Calculated properties

| Formula | Functional | Distance to the nearest Cu atom at the step's foot [angstrom] | Bader charge at the foot of the step [e] | Absolute value of the Hirshfeld magnetic moment at the step's foot [μB] |
|---|---|---|---|---|
| single Au adatom at an A step (with a square microfacet) of Cu(111) | r2SCAN+rVV10 | 2.55 | -0.39 | 0.00 |